Computed values

With HISS, we obtain for Pt5Ni2 (I4/mmm) (+1.5% uniaxial strain along [110]) a calculated band gap of 0.00 eV.

With vdW-DF-C09, we obtain for hexagonal tantalum phosphide TaP$_{2}$ (P6/mmm, hexagonal) a calculated band gap of 0.00 eV.

With HSE06, we obtain for trigonal intermetallic In$_{4}$Pb (P-3m1, trigonal) a calculated band gap of 0.00 eV.

Calculations on rhombohedral ordered In$_{0.8}$Ga$_{0.2}$Sb (R-3m, rhombohedral) (P = 2 GPa) with PBEsol yield a calculated band gap of 0.00 eV. In the lab, In0.8Ga0.2Sb (alloy, F-43m) at ambient pressure shows a band gap of 0.23 eV (polycrystal, 300 K, electrical and optical).